Simulation summary

r²SCAN run on tetragonal LuHO (P4/nmm), species: H2O finished: energy release (−ΔE) on reactive uptake of H2O = 2.03 eV per molecule, H2O mass uptake (step 1) = 4.7 %